Computed values

compound & symmetry & functional & calculated band gap [eV] \\
\hline
NbS & I41md & HSE12s & 0.00 \\